| crystal | symmetry | theory | remark | result |
|---|---|---|---|---|
| Ca2NF | Fd-3m | r²SCAN | - | highest Γ-point phonon frequency of the simulation cell 540.8 cm^-1 |
| InAl4P5 | I-4m2 | r2SCAN+D3(BJ) | doubtful | effective mass of electrons 0.38 m_e |